DFT results

formula	system	method	remark	length of the shortest zirconium–oxygen bond [Å]	max. Zr-O bond distance [Å]	Zr(surface)-Cl(adsorbate) bond distance [Å]
hydroxylated m-ZrO₂(1̄11) at a bridging OH coverage of 4.5 nm⁻²	surface Zr atom (bonded to 6 O, and to Cl of the adsorbate; 1.6 Å below the adsorbate-free surface's top heavy atom) beside the adsorbed product of the step O-HfCl3* + H2O → O-HfCl2(OH)* + HCl (earlier: HfCl4 binds at O-H and loses Cl as HCl), areal coverage of 0.75 per square nanometer	r2SCAN+rVV10	the product may have lower forms	2.02	2.31	2.86